First-principles data

Formula	Symmetry	Case	Theory	Remark	Result
ZrSiO4	I4_1/amd	lanthanum-lanthanum pair (LaZr–LaZr), charge +2, spin 2, about C2 symmetry, nucleus: Si with 4 O at 1.60 to 1.65 Å, 1.65 Å from the atom with the most spin, mean of 2 alike	r2SCAN on HSE06 geometries	the defect's images may have set the spin's place; the isotropic part lacks core polarization	isotropic ²⁹Si hyperfine parameter A_iso 6.45 MHz; anisotropic HF interaction constant b for ²⁹Si (defined by A∥ = a + 2b) -0.21 MHz
Pca2₁ Hf0.5Zr0.5O2 with 12.5% Eu on cation sites, compensated by vacancies on 3.12% of O sites	-	relaxed lattice parameters and positions (zero stress), one Hf14Zr14Eu4O62 SQS, no configurational averaging	r2SCAN+rVV10	not checked against measurements	mean high-frequency relative permittivity 4.76
amorphous indium gallium oxide with an atomic In:Ga ratio of 1:1	-	Ga atom (bonded to 4 O; 3.45 Å from the defect) at an O vacancy holding one H (charge -1; as H on metal; the missing O was bonded to 2 In and 2 Ga; nearest metals Ga at 2.3 Å, In at 2.3 Å, Ga at 2.5 Å, In at 2.7 Å and Ga at 2.8 Å)	DFT (r2SCAN)	such values missed their lab check; a learned potential made the glass; it may ionize in a larger cell; metals trap two of the electrons, and in HSE06 such forms are almost never as stable as charge +1	gallium-71 quadrupolar coupling C_Q 19.5 MHz; quadrupole asymmetry parameter η 0.64
CoFe	Pm-3m	fully relaxed (110)[1-11] shear deformation	DFT (PBEsol)	-	E_strain at shear strain γ = 1.4% 0.5 meV atom⁻¹; E_strain at shear strain γ = 3.5% 3.0 meV atom⁻¹; E_strain at shear strain γ = 7% 11.8 meV atom⁻¹; E_strain at shear strain γ = 10.5% 25.4 meV atom⁻¹; E_strain at shear strain γ = 14% 42.3 meV atom⁻¹; E_strain at shear strain γ = 16.2% 53.5 meV atom⁻¹
NH-decorated O vacancy near the interface of monoclinic HfO2(001) on an amorphous SiO2 layer	-	within non-crystalline SiO2, 2.0 Å from interface no. 1	DFT (r2SCAN)	one site in one model; a nearby site is lower; a lower state of another sort isn't counted; not checked against measurements	NH-radical binding energy (bound if >0), q = 0 before and after binding 6.59 eV; binding energy (positive if bound) relative to a free NH radical (Fermi level at the CBM of monoclinic HfO2) 6.59 eV
the reaction CH3N(CH2)CH3* → CH3N(CH)CH3* + H* on Al/Ru-terminated RuAl(110)	-	-	r2SCAN+rVV10//rev-vdW-DF2	not checked against measurements; the slab's lower magnetic state isn't used	reaction energy relative to isolated adsorbed species, without coadsorbate interactions -0.41 eV
intralayer interstitial H_i in unsupported monolayer GaS	-	-	hybrid DFT (HSE06)	such sites, shapes and spins missed their lab check	total spin magnetization for charge state -1 0.0 μB; shortest H–Ga bond length, charge state -1 1.85 Å; Bader partial charge on the H atom, cell charge -1 -0.53 e
amorphous indium gallium oxide with an atomic In:Ga ratio of 1:2	-	metal with a share of the trapped electrons at an O vacancy (charge 0)	LAK ΔSCF on r2SCAN geometries	not checked against measurements; a learned potential made the glass; some sites may ionize in a larger cell; some sites include a lasting rearrangement of the glass	site-averaged In 3d CLS (25 In sites, site BE minus mean In BE in the defect-free film) -0.33 eV; min. ΔBE(In 3d) (25 In sites, vs. mean In BE of the defect-free film) -1.15 eV; E_b(In 3d, highest of 25 In sites) − E_b(In 3d, defect-free film mean) 0.04 eV; 1-standard-deviation spread of the In 3d XPS chemical shift over the 25 sites at which that atom is indium 0.33 eV; avg. ΔBE(In 3d) (5 sites bonded to 3 O, vs. mean In BE of the defect-free film) -0.13 eV; avg. ΔBE(In 3d) (14 sites bonded to 4 O, vs. mean In BE of the defect-free film) -0.40 eV
amorphous HfAl2O5 network	-	one Kr atom, energetically preferred site in one glass model, centered 0.84 Å from the nearest atom of the unperturbed network, closest approach Kr–O at 2.70 Å	r2SCAN on r2SCAN+rVV10 geometries	not checked against measurements; a learned potential made the glass; bonds of the glass change	solution energy (relative to the free gas, negative if bound) 1.85 eV
Mo(110)/w-Ga0.67Sc0.33N(0001)/Mo(110) capacitor in short circuit	-	8 cation planes thick, ordered alloy with zigzag chains of the rarer cation, bcc Mo strained to fit the film, single domain, at the interface that the polarization points toward	r2SCAN+rVV10	not checked against measurements; the electrode is strained by up to 5.2%; an interface reacted; the film reconstructed here	d_int (last cation plane of the film to first plane of the electrode) 2.64 Å; Δz_buckling (first electrode layer) 0.36 Å; areal charge density σ of the nearer electrode half from Bader analysis 2.09 e/nm²; avg. Bader charge, outermost film N -1.58 e; z(outermost N) − z(outermost cations) in the film (z pointing outward) 1.54 Å
H2 on Rh(111) with 7.9 preadsorbed NH per nm²	-	surface cell area 1.01 nm²	rev-vdW-DF2	a rough estimate, and no saddle	E_pen through the adlayer (relative to the gas phase) 0.27 eV
short-circuited TaN(111)/Hf0.5Zr0.5O2(001)/TaN(111) capacitor with a polar Pca2_1 film and Ta-terminated electrodes	-	8 cation planes thick, ordered alloy, rock-salt TaN strained to fit the film, abrupt single-domain model, polarization counted from cubic fluorite, with 1/2 N added for each outermost cation at its top interface	PBEsol on r2SCAN+rVV10 geometries	not checked against measurements; an electrode reconstructed; such voltages were far off in lab checks, mostly with the wrong sign	built-in potential difference at zero D field (electron SBH, top minus bottom) -0.41 V
Si	Fd-3m	V replacing Si at the coherent twin interface with (111) twin plane, net charge +1 e	DFT (r2SCAN)	the charge may not stay on the guest; the cell has no gap, so the charge may not stay on the guest	net atomic charge of V from Bader analysis, site nearest the fault plane 0.93 e; nearest-neighbour distance of V at the site closest to the fault plane 2.437 Å; net atomic charge of V from Bader analysis, far from the fault 0.92 e; shortest interatomic distance to V at a site far from the fault 2.439 Å
excess Li atom in non-crystalline HfSiO4	-	charge q = +1, average of all cells	r2SCAN+rVV10 on r2SCAN geometries	not checked against measurements; a learned potential made the glass	migration energy barrier to a distance of 10 Å, referenced to the lowest site 1.01 eV
amorphous Zr2Al2O7 network	-	reaction Zr-O + H2 → Zr-H + H-O of one molecule with one Zr-O bond, for cleavage of one 2 Å bond chosen for its low final-state energy, with attack on Zr bound to 6 O and the leaving O bridging 3 Zr at 103° and 126° to the cleaved bond	r2SCAN+rVV10	a learned potential made the glass; other bonds change too; the attacked bond doesn't fully break	ZPE correction to the barrier measured from the separated reactants (free gas and empty glass) 0.11 eV; zero-point contribution to the energy of reaction (referenced to the isolated molecule and pristine glass) 0.25 eV
amorphous InGaZnO4 with 6.9 OH/nm²	-	band of the Sn-O stretch of O bonded to Ga, In and Sn (mixed with the In-O stretch of O bonded to Ga, In and Sn; Ga-O stretch of O bonded to Ga, In and Sn; one mode per cell) at the reacting site after the step O-SnMe3* + H2O → O-SnMe2(OH)* + CH4 (earlier: SnMe4 binds at O-H and loses Me as CH4), cell area 1.2 nm²	r2SCAN+rVV10	such values missed their lab check in r2SCAN+rVV10; one small patch, and a learned potential made the glass; the product may have lower forms	harmonic wavenumber 508 cm⁻¹; harmonic vibrational frequency upon H-to-D isotopic substitution 498 cm⁻¹